In₃Ru₂Sc₃ [P31m, trigonal], In_Sc× center, supercell size: 24 atoms by DFT (r2SCAN) → average outward breathing displacement of the defect's nearest neighbours 0.013 Å, maximum host-atom displacement 0.057 Å